PBE0-D3(BJ) predicts that gaseous PdBr2 (remark: a ground state's spin is unsure) has a r(Pd-Br) between the central atom and the ligand of 2.295 angstrom, a q_IAO of the central Pd of 0.49 e and a Bader partial charge on the Pd centre of 0.45 e. r2SCAN on HSE06 geometries predicts that the (N_O–Li_Zn) defect complex in ZnGaInO4 (P2/m) (Ga and Zn ordered in rows, charge +3, spin 1/2, on the O site with 2 Ga and 2 Zn at a mean 1.99 Å, about C1 symmetry, nucleus: Ga with 5 O at 1.86 to 2.12 Å, 3.25 Å from the atom with the most spin) (remark: the isotropic part lacks core polarization; in a test radical the isotropic part was over 25% off the all-electron value) has a ⁶⁹Ga isotropic hyperfine coupling of 33.1 MHz and a ⁶⁹Ga anisotropic hyperfine parameter b (A∥ = a + 2b) of 3.16 MHz.